Relaxed structures from a DFT study of these cases:
- a Si dangling bond (backed by three O) with added H near the interface of SiO2 on Si(001) under 1.5% biaxial compression
- a Si dangling bond (backed by three O) near the interface of SiO2 on Si(001) under 1.5% biaxial compression

They can include metastable forms and reference structures, such as a clean host or a free molecule. Learned potentials proposed many of the starting structures, and made any amorphous part.

A periodic cell (H7O69Si133, charge -1), relaxed in r2SCAN:
209
Lattice="10.7253 0 0 0 10.7253 0 0.5164 0.1638 30.357" pbc="T T T"
O 8.233 2.66 0.243
O 2.786 8.081 0.154
Si 4.378 4.073 0.573
Si 1.633 6.995 0.597
Si 3.906 9.188 0.62
Si 1.267 1.275 0.716
Si 7.159 1.534 0.759
Si 9.337 3.74 0.8
Si 7.332 7.232 0.763
Si 9.003 8.925 0.773
Si 2.797 5.325 1.834
Si 2.813 0.051 1.974
Si 5.606 2.743 2.045
Si 8.221 5.431 1.98
Si 0.108 8.08 2.003
Si 5.507 8.084 1.962
Si 8.189 10.675 2.111
Si 0.059 2.595 2.196
Si 4.185 1.381 3.347
Si 1.495 4.036 3.345
Si 4.16 6.657 3.28
Si 6.899 4.099 3.418
Si 9.582 6.685 3.414
Si 1.458 9.437 3.37
Si 6.75 9.42 3.441
Si 9.498 1.25 3.542
Si 2.833 2.705 4.734
Si 2.824 8.034 4.673
Si 8.169 8.046 4.737
Si 5.46 0.049 4.805
Si 8.18 2.698 4.801
Si 0.181 5.352 4.782
Si 5.489 5.39 4.754
Si 0.162 10.689 4.858
Si 1.497 1.364 6.15
Si 4.164 4.04 6.133
Si 1.511 6.723 6.125
Si 6.836 6.723 6.141
Si 4.121 9.378 6.118
Si 6.824 1.376 6.171
Si 9.55 4.016 6.157
Si 9.5 9.356 6.169
Si 0.149 2.678 7.542
Si 5.491 2.713 7.533
Si 2.833 5.383 7.518
Si 8.185 5.363 7.502
Si 0.141 8.028 7.514
Si 5.485 8.068 7.509
Si 2.807 10.724 7.516
Si 8.175 10.739 7.525
Si 9.516 1.344 8.922
Si 4.145 1.358 8.876
Si 1.495 4.029 8.894
Si 6.851 4.039 8.906
Si 4.166 6.724 8.914
Si 9.532 6.686 8.886
Si 1.459 9.387 8.896
Si 6.816 9.413 8.896
Si 8.168 8.036 10.221
Si 2.835 2.695 10.275
Si 8.174 2.695 10.302
Si 10.87 5.346 10.264
Si 5.518 5.38 10.282
Si 2.804 8.064 10.285
Si 10.857 10.719 10.289
Si 5.473 10.774 10.262
Si 1.496 1.347 11.641
Si 1.483 6.672 11.646
Si 4.136 9.45 11.644
Si 9.478 9.358 11.615
Si 6.779 1.384 11.674
Si 4.185 4.035 11.662
Si 9.541 4.031 11.671
Si 6.866 6.72 11.654
Si 10.898 2.676 13.015
Si 2.867 5.371 13.043
Si 10.786 7.964 12.966
Si 5.507 8.107 12.956
Si 8.095 10.684 12.956
Si 5.482 2.743 13.126
Si 8.203 5.377 13.054
Si 2.813 10.771 13.075
Si 9.454 1.299 14.242
Si 1.404 9.304 14.261
Si 1.544 3.996 14.406
Si 4.228 6.795 14.361
Si 6.792 9.387 14.422
Si 4.136 1.396 14.526
Si 6.87 4.109 14.495
Si 9.513 6.693 14.492
Si 10.728 10.588 15.567
Si 8.246 2.648 15.713
Si 2.771 8.074 15.666
Si 10.929 5.32 15.775
Si 5.699 5.688 15.822
Si 8.141 8.072 15.831
Si 5.495 10.753 15.838
Si 3.004 2.914 15.945
O 1.072 0.868 16.299
Si 9.956 3.594 16.989
Si 4.172 4.559 17.042
Si 7.14 1.148 17.12
Si 1.767 6.497 17.062
Si 3.908 9.532 17.055
Si 9.282 9.61 17.112
Si 0.816 1.959 17.474
O 2.33 2.565 17.462
Si 6.796 7.044 17.462
O 2.979 5.542 17.596
O 8.222 10.752 17.633
H 2.994 10.47 17.758
O 4.939 3.974 18.346
H 9.545 3.978 18.346
O 6.632 1.955 18.441
O 1.11 7.156 18.392
O 9.852 8.887 18.467
Si 5.239 8.438 18.572
O 11.026 1.157 18.781
Si 6.213 3.364 19.113
O 7.469 4.393 19.127
O 9.455 6.322 19.124
Si 10.494 7.571 19.177
Si 7.875 5.96 19.341
O 5.863 9.691 19.451
O 4.548 7.429 19.672
Si 10.733 1.177 20.378
O 5.756 3.118 20.618
O 9.146 1.124 20.749
O 10.906 7.95 20.686
O 0.638 2.548 20.908
O 7.612 6.313 20.909
Si 5.499 10.258 20.937
O 4.531 0.82 20.957
O 0.687 10.567 21.006
O 3.193 2.998 21.307
Si 4.37 7.544 21.288
Si 4.644 2.346 21.495
O 6.867 10.714 21.631
O 2.872 7.118 21.687
O 4.721 9.069 21.716
Si 10.753 9.233 21.663
O 1.425 4.873 21.791
O 9.16 9.477 21.837
Si 8.43 0.194 21.89
Si 1.701 3.267 21.881
O 5.352 6.548 22.062
Si 6.87 6.106 22.354
Si 2.262 5.963 22.643
O 6.887 4.563 22.842
O 5.206 2.469 23.005
O 0.712 8.985 23.089
O 8.629 0.839 23.343
O 1.468 2.635 23.342
O 3.442 5.135 23.374
O 7.465 7.047 23.516
Si 6.166 3.497 23.835
O 1.416 6.607 23.836
H 1.819 3.065 24.131
Si 0.589 7.908 24.298
O 9.816 7.424 24.486
O 7.271 2.655 24.633
Si 7.977 1.215 24.775
O 5.262 4.252 24.934
Si 3.841 5.002 24.935
Si 8.294 7.175 24.922
O 6.858 10.836 25.204
O 2.656 4.098 25.58
O 3.985 6.451 25.613
O 1.18 8.545 25.64
O 7.893 8.516 25.749
O 9.184 1.303 25.834
O 8.058 5.893 25.836
O 5.32 8.722 25.994
H 10.081 4.906 26.05
Si 6.722 9.529 26.161
H 2.747 10.449 26.177
O 0.683 2.606 26.526
Si 4.479 7.527 26.718
Si 2.067 9.291 26.766
Si 1.935 3.532 26.923
Si 9.91 2.155 27.01
Si 8.954 5.083 27.055
O 3.162 8.232 27.347
O 9.02 3.41 27.442
O 3.023 2.591 27.67
O 5.192 4.12 27.712
O 6.837 10.047 27.701
O 5.358 6.76 27.834
O 1.588 4.782 27.873
O 5.281 1.425 28.04
O 1.106 9.786 27.964
O 7.585 5.248 28.121
O 9.94 6.03 28.091
O 10.123 1.1 28.237
Si 4.482 2.801 28.314
Si 6.039 5.368 28.366
Si 6.071 0.23 28.79
Si 0.517 5.511 28.848
Si 10.827 10.567 28.946
O 1.343 6.682 29.621
O 9.742 9.521 29.552
O 5.034 10.022 29.62
H 7.588 7.161 29.685
O 7.118 0.901 29.815
O 4.36 3.057 29.919
O 10.815 4.398 29.956
O 5.717 5.297 29.992
H 2.29 2.368 30.065
O 0.888 0.32 30.282

A periodic cell (H7O69Si133, net moment 1 μB), relaxed in r2SCAN:
209
Lattice="10.7253 0 0 0 10.7253 0 0.5164 0.1638 30.357" pbc="T T T"
O 2.776 8.061 0.138
O 8.19 2.663 0.229
Si 4.356 4.028 0.619
Si 1.627 6.979 0.6
Si 3.89 9.178 0.614
Si 1.271 1.296 0.72
Si 7.145 1.517 0.782
Si 9.304 3.727 0.813
Si 7.331 7.253 0.778
Si 9 8.954 0.774
Si 2.775 5.305 1.846
Si 2.804 0.046 1.969
Si 8.21 5.434 1.986
Si 0.101 8.079 1.991
Si 5.49 8.084 1.967
Si 5.601 2.721 2.077
Si 8.182 10.675 2.138
Si 10.76 2.582 2.199
Si 4.152 6.645 3.282
Si 4.169 1.364 3.364
Si 1.472 4.023 3.354
Si 6.894 4.096 3.43
Si 9.576 6.688 3.414
Si 1.451 9.43 3.367
Si 6.734 9.414 3.453
Si 9.488 1.247 3.564
Si 2.817 2.695 4.742
Si 2.816 8.025 4.673
Si 8.159 8.04 4.742
Si 5.449 0.039 4.82
Si 8.17 2.696 4.817
Si 0.168 5.35 4.787
Si 5.479 5.383 4.762
Si 0.158 10.679 4.862
Si 4.154 4.03 6.137
Si 1.505 6.716 6.128
Si 6.829 6.715 6.146
Si 4.112 9.365 6.126
Si 1.489 1.353 6.159
Si 6.814 1.369 6.181
Si 9.543 4.013 6.167
Si 9.493 9.349 6.172
Si 0.143 2.671 7.547
Si 5.482 2.706 7.539
Si 2.827 5.376 7.522
Si 8.177 5.356 7.511
Si 0.135 8.02 7.517
Si 5.48 8.058 7.516
Si 2.8 10.714 7.523
Si 8.169 10.732 7.53
Si 4.14 1.347 8.882
Si 9.511 1.336 8.926
Si 1.491 4.019 8.897
Si 6.845 4.029 8.912
Si 4.162 6.713 8.918
Si 9.528 6.679 8.89
Si 1.452 9.378 8.901
Si 6.812 9.404 8.9
Si 8.166 8.027 10.225
Si 2.83 2.685 10.279
Si 8.17 2.685 10.306
Si 10.867 5.337 10.266
Si 5.514 5.37 10.287
Si 2.802 8.056 10.287
Si 10.852 10.711 10.291
Si 5.47 10.764 10.266
Si 1.494 1.335 11.644
Si 1.483 6.662 11.647
Si 4.134 9.438 11.647
Si 9.476 9.351 11.618
Si 6.776 1.373 11.678
Si 4.183 4.022 11.666
Si 9.54 4.02 11.673
Si 6.864 6.709 11.656
Si 10.897 2.666 13.016
Si 2.87 5.365 13.043
Si 10.789 7.958 12.963
Si 5.507 8.095 12.959
Si 8.089 10.672 12.96
Si 5.48 2.728 13.13
Si 8.203 5.367 13.054
Si 2.813 10.76 13.078
Si 9.45 1.288 14.239
Si 1.411 9.291 14.264
Si 1.55 3.988 14.399
Si 4.233 6.783 14.367
Si 6.787 9.373 14.429
Si 4.139 1.377 14.533
Si 6.869 4.098 14.494
Si 9.515 6.688 14.483
Si 10.733 10.581 15.559
Si 8.239 2.635 15.71
Si 2.779 8.063 15.672
Si 10.936 5.319 15.758
Si 5.707 5.677 15.828
Si 8.148 8.062 15.829
Si 3.016 2.911 15.937
Si 5.489 10.729 15.856
O 1.082 0.87 16.274
Si 9.951 3.603 16.962
Si 4.183 4.547 17.05
Si 7.14 1.131 17.121
Si 1.776 6.48 17.056
Si 3.914 9.498 17.091
Si 9.288 9.604 17.105
Si 0.815 1.976 17.429
O 2.332 2.568 17.452
Si 6.816 7.026 17.47
O 2.989 5.532 17.602
O 8.225 10.738 17.636
H 2.997 10.435 17.794
H 9.556 3.977 18.328
O 6.63 1.931 18.448
O 4.944 3.961 18.36
O 1.115 7.136 18.388
O 9.853 8.871 18.459
Si 5.266 8.407 18.606
O 10.998 1.187 18.735
Si 6.216 3.339 19.118
O 7.477 4.362 19.146
O 9.466 6.307 19.153
Si 10.501 7.558 19.164
Si 7.888 5.929 19.349
O 5.874 9.681 19.475
O 4.648 7.383 19.746
Si 10.716 1.219 20.322
O 5.756 3.081 20.628
O 9.135 1.157 20.716
O 10.927 7.966 20.668
O 0.607 2.592 20.869
O 7.626 6.256 20.934
O 0.689 10.613 20.934
O 4.51 0.789 20.983
Si 5.514 10.252 20.955
O 3.176 3.001 21.257
Si 4.45 7.523 21.355
Si 4.614 2.329 21.477
Si 10.777 9.278 21.596
O 6.875 10.752 21.643
O 2.933 7.133 21.733
Si 1.69 3.291 21.828
O 1.434 4.902 21.755
O 4.796 9.051 21.773
O 9.184 9.51 21.814
Si 8.444 0.223 21.858
O 5.413 6.536 22.187
Si 6.924 6.013 22.381
Si 2.243 5.987 22.635
O 6.926 4.457 22.845
O 5.112 2.478 23.015
O 0.784 9.066 23.006
O 8.66 0.876 23.315
O 1.457 2.664 23.299
O 3.392 5.149 23.406
O 7.608 6.868 23.577
H 9.81 3.999 23.722
Si 6.134 3.439 23.834
O 1.322 6.636 23.783
H 1.901 3.044 24.064
Si 0.653 8.033 24.234
O 9.846 7.736 24.556
O 7.136 2.507 24.682
Si 7.989 1.139 24.754
O 5.308 4.319 24.916
Si 3.859 5.018 24.938
Si 8.436 7.104 24.946
O 7.041 10.609 25.18
O 1.355 8.665 25.519
O 2.732 4.056 25.605
O 3.941 6.458 25.648
O 8.611 5.695 25.741
O 9.19 1.333 25.814
O 7.749 8.167 25.956
O 5.259 8.742 26.045
Si 6.737 9.397 26.215
H 2.83 10.552 26.315
O 0.731 2.606 26.469
Si 4.399 7.552 26.749
Si 2.084 9.375 26.768
Si 9.963 2.171 26.948
Si 2.012 3.471 26.924
Si 8.822 5.124 27.242
O 9.154 3.539 27.257
O 3.098 8.26 27.393
O 3.056 2.505 27.684
O 5.175 4.101 27.724
O 6.87 9.994 27.722
O 1.638 4.707 27.888
O 10.042 5.951 27.945
O 5.259 6.769 27.881
O 0.987 9.825 27.863
O 5.353 1.405 28.022
O 7.474 5.346 28.091
O 10.106 1.195 28.234
Si 4.513 2.745 28.332
Si 5.904 5.387 28.415
Si 6.094 0.188 28.802
Si 0.57 5.447 28.847
Si 10.801 10.623 28.922
O 1.338 6.642 29.611
O 9.717 9.597 29.554
O 5.018 10.004 29.601
H 7.571 7.186 29.7
O 7.125 0.861 29.836
O 4.401 3.007 29.927
O 10.726 4.375 29.905
O 5.685 5.275 30.026
H 2.296 2.446 30.123
O 0.945 0.361 30.199

A periodic cell (H7O69Si133, net moment 1 μB), relaxed in r2SCAN:
209
Lattice="10.7253 0 0 0 10.7253 0 0.5164 0.1638 30.357" pbc="T T T"
O 2.786 8.085 0.162
O 8.239 2.657 0.251
Si 4.376 4.072 0.552
Si 1.631 6.997 0.579
Si 3.911 9.192 0.606
Si 1.263 1.266 0.689
Si 7.161 1.531 0.738
Si 7.326 7.222 0.739
Si 8.995 8.92 0.746
Si 9.345 3.743 0.786
Si 2.8 5.328 1.843
Si 2.811 0.054 1.969
Si 5.601 2.739 2.043
Si 8.219 5.431 1.979
Si 0.101 8.084 2.003
Si 5.512 8.08 1.958
Si 8.193 10.67 2.111
Si 0.075 2.596 2.186
Si 4.184 1.378 3.342
Si 1.497 4.038 3.343
Si 4.162 6.663 3.273
Si 6.895 4.097 3.405
Si 9.579 6.686 3.409
Si 1.459 9.438 3.356
Si 6.753 9.417 3.436
Si 9.502 1.258 3.522
Si 2.834 2.705 4.739
Si 2.824 8.037 4.682
Si 8.17 8.045 4.745
Si 5.462 0.048 4.805
Si 8.18 2.699 4.805
Si 0.181 5.354 4.784
Si 5.49 5.394 4.758
Si 0.16 10.689 4.856
Si 1.496 1.363 6.146
Si 4.166 4.042 6.131
Si 1.511 6.723 6.124
Si 6.836 6.723 6.143
Si 4.125 9.381 6.118
Si 6.825 1.374 6.168
Si 9.551 4.018 6.156
Si 9.501 9.359 6.167
Si 0.149 2.678 7.547
Si 5.494 2.715 7.538
Si 2.834 5.384 7.526
Si 8.186 5.363 7.511
Si 0.144 8.03 7.521
Si 5.484 8.069 7.517
Si 2.808 10.725 7.523
Si 8.175 10.741 7.533
Si 9.517 1.345 8.925
Si 4.146 1.361 8.878
Si 1.496 4.028 8.896
Si 6.853 4.039 8.91
Si 4.166 6.725 8.918
Si 9.534 6.689 8.889
Si 1.462 9.388 8.9
Si 6.816 9.412 8.899
Si 8.169 8.036 10.23
Si 2.837 2.696 10.284
Si 8.175 2.696 10.312
Si 10.872 5.347 10.271
Si 5.519 5.381 10.291
Si 2.806 8.065 10.296
Si 10.859 10.72 10.297
Si 5.474 10.775 10.269
Si 1.497 1.347 11.646
Si 9.48 9.359 11.622
Si 6.778 1.386 11.68
Si 4.186 4.036 11.668
Si 9.543 4.032 11.678
Si 1.485 6.671 11.653
Si 6.867 6.72 11.661
Si 4.137 9.451 11.65
Si 10.9 2.676 13.025
Si 10.787 7.964 12.975
Si 5.508 8.108 12.966
Si 8.094 10.685 12.963
Si 5.484 2.744 13.135
Si 2.868 5.371 13.053
Si 8.205 5.378 13.063
Si 2.814 10.772 13.084
Si 9.453 1.3 14.246
Si 1.407 9.303 14.268
Si 1.546 3.996 14.415
Si 4.23 6.795 14.369
Si 6.795 9.387 14.43
Si 4.138 1.397 14.532
Si 6.872 4.11 14.504
Si 9.515 6.693 14.501
Si 10.73 10.589 15.573
Si 8.25 2.648 15.722
Si 2.773 8.074 15.674
Si 10.93 5.319 15.785
Si 5.701 5.69 15.83
Si 8.144 8.074 15.839
Si 5.496 10.753 15.844
Si 3.006 2.913 15.955
O 1.074 0.879 16.288
Si 9.959 3.594 17
Si 7.141 1.148 17.129
Si 4.175 4.559 17.053
Si 1.768 6.499 17.073
Si 3.909 9.534 17.06
Si 9.287 9.612 17.124
Si 0.819 1.955 17.479
O 2.333 2.562 17.468
Si 6.8 7.045 17.469
O 2.98 5.542 17.599
O 8.223 10.752 17.636
H 2.991 10.475 17.755
O 6.631 1.956 18.444
O 4.942 3.977 18.354
H 9.544 3.979 18.355
O 1.112 7.16 18.399
O 9.854 8.887 18.475
Si 5.24 8.441 18.579
O 11.026 1.139 18.775
Si 6.216 3.365 19.122
O 7.472 4.393 19.128
O 9.458 6.321 19.125
Si 10.496 7.57 19.187
Si 7.88 5.958 19.348
O 5.864 9.696 19.451
O 4.548 7.43 19.671
Si 10.735 1.172 20.375
O 5.76 3.116 20.625
O 9.149 1.123 20.745
O 10.904 7.949 20.696
O 0.645 2.548 20.885
O 7.615 6.313 20.913
Si 5.5 10.26 20.941
O 4.53 0.819 20.959
O 0.689 10.566 21.01
O 3.196 3.001 21.307
Si 4.37 7.545 21.289
Si 4.643 2.345 21.499
O 6.868 10.719 21.632
O 2.87 7.122 21.685
O 4.726 9.068 21.717
Si 10.753 9.234 21.671
O 1.424 4.875 21.778
O 9.159 9.48 21.844
Si 8.431 0.198 21.889
Si 1.698 3.268 21.868
O 5.35 6.544 22.06
Si 6.867 6.103 22.355
Si 2.26 5.962 22.634
O 6.887 4.561 22.844
O 5.204 2.467 23.01
O 0.708 8.984 23.099
O 8.631 0.849 23.34
O 1.451 2.635 23.327
O 3.442 5.135 23.366
O 7.458 7.044 23.52
Si 6.163 3.496 23.836
O 1.416 6.602 23.832
H 1.811 3.06 24.114
Si 0.586 7.898 24.298
O 9.816 7.406 24.489
O 7.267 2.657 24.642
Si 7.975 1.218 24.77
O 5.261 4.256 24.935
Si 3.839 5.004 24.924
Si 8.292 7.168 24.92
O 6.859 10.834 25.196
O 2.654 4.097 25.571
O 3.976 6.449 25.613
O 1.17 8.526 25.649
O 7.897 8.511 25.749
O 9.175 1.301 25.84
O 8.05 5.891 25.844
O 5.321 8.72 25.985
H 10.081 4.909 26.056
Si 6.723 9.525 26.145
H 2.735 10.447 26.156
O 0.677 2.607 26.521
Si 4.476 7.529 26.708
Si 2.066 9.288 26.755
Si 1.932 3.533 26.907
Si 9.905 2.159 27.005
Si 8.95 5.084 27.053
O 3.167 8.241 27.347
O 9.021 3.413 27.45
O 3.016 2.591 27.664
O 5.189 4.122 27.711
O 6.837 10.043 27.691
O 5.355 6.764 27.832
O 1.589 4.782 27.864
O 5.28 1.429 28.038
O 1.116 9.79 27.965
O 7.585 5.247 28.133
O 9.934 6.035 28.096
O 10.125 1.109 28.242
Si 4.475 2.803 28.3
Si 6.036 5.374 28.354
Si 6.072 0.23 28.77
Si 0.519 5.513 28.83
Si 10.826 10.567 28.931
O 9.735 9.516 29.533
O 1.347 6.684 29.61
O 5.038 10.027 29.616
H 7.58 7.149 29.664
O 7.121 0.898 29.803
O 4.348 3.057 29.912
H 2.281 2.344 30.023
O 10.825 4.407 29.955
O 5.711 5.303 29.989
O 0.869 0.303 30.292

A periodic cell (H7O69Si133, net moment 1 μB), relaxed in r2SCAN:
209
Lattice="10.7253 0 0 0 10.7253 0 0.5164 0.1638 30.357" pbc="T T T"
O 2.754 8.082 0.096
O 8.175 2.675 0.211
Si 4.351 4.036 0.649
Si 1.608 7.013 0.614
Si 3.87 9.19 0.608
Si 1.283 1.346 0.742
Si 7.138 1.539 0.811
Si 9.282 3.738 0.819
Si 7.329 7.285 0.793
Si 8.996 8.979 0.791
Si 2.755 5.323 1.838
Si 2.796 0.06 1.968
Si 8.201 5.451 1.984
Si 0.092 8.11 2.006
Si 5.474 8.111 1.96
Si 5.594 2.74 2.1
Si 10.742 2.606 2.204
Si 8.173 10.691 2.15
Si 4.136 6.668 3.275
Si 4.155 1.38 3.371
Si 1.46 4.042 3.354
Si 6.894 4.12 3.438
Si 9.562 6.71 3.416
Si 1.447 9.452 3.374
Si 6.72 9.43 3.454
Si 9.472 1.272 3.574
Si 2.802 2.714 4.737
Si 2.806 8.041 4.671
Si 8.144 8.058 4.735
Si 5.438 0.05 4.824
Si 8.156 2.719 4.824
Si 0.155 5.364 4.788
Si 5.467 5.402 4.758
Si 0.148 10.698 4.864
Si 4.145 4.041 6.133
Si 1.499 6.727 6.126
Si 6.823 6.729 6.144
Si 4.104 9.371 6.128
Si 1.483 1.368 6.16
Si 6.807 1.381 6.182
Si 9.537 4.023 6.172
Si 9.483 9.359 6.167
Si 0.135 2.683 7.544
Si 5.471 2.719 7.533
Si 2.816 5.382 7.514
Si 8.162 5.366 7.502
Si 10.85 8.034 7.508
Si 5.472 8.068 7.511
Si 2.79 10.721 7.518
Si 8.158 10.739 7.523
Si 9.502 1.343 8.919
Si 4.132 1.354 8.877
Si 1.487 4.024 8.893
Si 6.839 4.035 8.904
Si 4.153 6.719 8.912
Si 9.517 6.688 8.879
Si 1.446 9.384 8.896
Si 6.806 9.408 8.895
Si 8.157 8.03 10.219
Si 2.822 2.688 10.275
Si 8.162 2.692 10.298
Si 10.858 5.342 10.256
Si 5.508 5.371 10.282
Si 2.794 8.059 10.28
Si 10.845 10.714 10.288
Si 5.464 10.765 10.259
Si 1.489 1.335 11.64
Si 1.479 6.659 11.636
Si 9.471 9.347 11.612
Si 4.13 9.437 11.64
Si 6.776 1.372 11.667
Si 4.18 4.019 11.659
Si 9.537 4.021 11.666
Si 6.862 6.708 11.651
Si 10.892 2.669 13.012
Si 2.862 5.36 13.031
Si 8.199 5.364 13.048
Si 10.782 7.951 12.952
Si 5.502 8.094 12.953
Si 8.086 10.67 12.953
Si 5.479 2.724 13.119
Si 2.807 10.757 13.072
Si 9.449 1.284 14.234
Si 1.401 9.283 14.251
Si 1.546 3.989 14.399
Si 4.226 6.776 14.357
Si 6.785 9.372 14.424
Si 4.14 1.375 14.525
Si 6.871 4.086 14.486
Si 9.518 6.679 14.482
Si 10.73 10.572 15.551
Si 8.235 2.624 15.709
Si 2.764 8.05 15.656
Si 10.933 5.315 15.771
Si 5.704 5.661 15.81
Si 8.154 8.064 15.816
Si 3.024 2.914 15.923
Si 5.489 10.729 15.852
O 1.093 0.848 16.27
Si 9.951 3.583 16.962
Si 4.181 4.55 17.046
Si 7.14 1.124 17.124
Si 1.777 6.478 17.061
Si 3.906 9.485 17.06
Si 9.284 9.603 17.103
Si 0.832 1.966 17.409
O 2.345 2.559 17.445
Si 6.824 7.004 17.436
O 2.992 5.533 17.619
O 8.226 10.736 17.66
H 3.01 10.398 17.823
H 9.557 3.934 18.338
O 4.934 3.963 18.376
O 1.13 7.146 18.408
O 6.629 1.923 18.468
Si 5.255 8.363 18.546
O 9.844 8.874 18.475
O 0.335 1.17 18.738
Si 6.206 3.335 19.117
O 9.478 6.29 19.137
O 7.466 4.358 19.196
Si 10.499 7.555 19.155
Si 7.895 5.929 19.315
O 5.862 9.634 19.437
O 4.631 7.351 19.709
Si 10.773 1.182 20.308
O 5.736 3.071 20.64
O 9.181 1.133 20.687
O 10.878 7.947 20.687
O 0.667 2.532 20.912
O 7.668 6.286 20.923
Si 5.531 10.185 20.915
O 0.724 10.575 20.945
O 4.541 0.734 21.014
Si 4.451 7.478 21.308
Si 4.671 2.257 21.515
O 3.217 2.909 21.498
Si 10.806 9.255 21.621
O 6.907 10.68 21.579
O 2.94 7.098 21.726
Si 8.453 0.228 21.81
O 1.473 4.85 21.78
O 4.829 8.991 21.759
Si 1.689 3.24 21.918
O 9.238 9.554 21.95
O 5.408 6.467 22.133
Si 6.944 6.052 22.341
Si 2.274 5.952 22.639
O 6.995 4.486 22.863
O 5.321 2.363 23.04
O 0.842 9.016 23.017
O 8.525 1.025 23.237
O 1.333 2.688 23.397
O 3.438 5.131 23.419
O 7.56 6.916 23.567
Si 6.136 3.511 23.793
O 1.368 6.589 23.808
H 1.783 3.065 24.16
Si 0.677 7.981 24.238
O 9.859 7.658 24.5
Si 8.069 1.073 24.748
O 7.235 2.621 24.832
O 5.317 4.296 24.921
Si 8.423 7.121 24.919
Si 3.864 5.038 24.961
O 7.048 10.65 25.193
H 7.553 3.136 25.606
O 2.739 4.096 25.64
O 3.997 6.479 25.643
O 1.313 8.61 25.555
O 9.29 1.325 25.737
O 8.521 5.698 25.714
O 7.804 8.23 25.924
O 5.289 8.756 26.059
Si 6.756 9.412 26.247
H 2.814 10.52 26.239
O 0.719 2.715 26.537
Si 4.421 7.569 26.769
Si 2.071 9.369 26.762
Si 9.972 2.186 26.945
Si 2.05 3.516 26.987
O 8.992 3.496 27.069
Si 8.807 5.129 27.214
O 3.107 8.27 27.383
O 3.097 2.509 27.67
O 5.222 4.108 27.714
O 6.903 10.025 27.73
O 10.105 5.868 27.829
O 0.986 9.877 27.836
O 5.288 6.779 27.881
O 5.394 1.421 27.993
O 1.733 4.742 27.971
O 7.5 5.358 28.109
O 10.062 1.202 28.204
Si 4.551 2.753 28.341
Si 5.923 5.398 28.449
Si 6.098 0.203 28.826
Si 0.58 5.454 28.866
Si 10.805 10.653 28.928
O 1.27 6.685 29.627
O 9.738 9.624 29.558
O 5 10.013 29.573
H 7.563 7.22 29.711
O 7.115 0.882 29.853
O 4.436 3.015 29.921
O 10.664 4.369 29.855
O 5.686 5.283 30.039
O 0.971 0.453 30.145
H 2.321 2.521 30.173
